| Formula | Symmetry | System | Method | Remark | Result |
|---|---|---|---|---|---|
| rhombohedral Nb3CP2 | No. 155 | O_i^0, 24-site supercell | r2SCAN | - | D(E) averaged from about 0.4 eV below to about 0.4 eV above EF 0.440 states/eV per atom |
| Au2O3 | Fdd2 | - | PBE | - | calculated Eg (direct) 1.207 eV |
| triclinic Si4Ge3Sn | No. 1 | Ga_Sn, 1 out of 4 | GFN1-xTB (tight binding) | - | calculated ε(lowest unoccupied) − ε(highest occupied) 0.000 eV |
| orthorhombic WRuO4 | No. 65 | (100) facet, 10.1 Å thin film | r2SCAN | - | electron work function 5.8 eV |
| trigonal CdZn5O6 | No. 156 | - | HSE06 | - | calculated largest Eg near the Fermi energy 1.692 eV; calculated ε(lowest unoccupied) − ε(highest occupied) 1.692 eV |
| orthorhombic WIrO4 | No. 65 | - | PET-MAD-S 1.6 (machine-learned potential) | - | G_VRH 94.19 GPa; polycrystalline Young's modulus (Hill) 251.9 GPa |
| trigonal In9Al2GaTe3Se9 | No. 157 | - | LDA | doubtful: it includes the strain energy of another functional's geometry | In3GaTeSe3–In3AlTeSe3 mixing energy (P3m1 endmembers as reference) -0.792 meV atom⁻¹ |
| orthorhombic Ga3PAs2 | No. 44 | - | PBEsol | - | volume per atom 22 Å3/atom |
| triclinic ScInSiGeO7 | No. 1 | F_O (site 2 of 7), 1 out of 21 | SevenNet-0 (machine-learned potential) | - | ΔE_sub -0.1 eV |
| orthorhombic Rb3AuGe4 | No. 59 | - | HSE06@PBE | - | calculated Eg 1.3 eV |
| W2Mo2SeTe7 | Pm | Bi substituting for Te (site 5 of 7), 1 in 14 | rVV10 | - | D(E) averaged from about 0.4 eV below to about 0.4 eV above EF 0.381 states/eV per atom |
| trigonal CrPtSe4 | No. 164 | - | LAK | - | D(E) averaged from about 0.4 eV below to about 0.4 eV above EF 0.303 states/eV per atom; electron spin polarization in an energy window around EF 36.97 %; highest spin magnetic moment among all atomic sites 3.063 μB |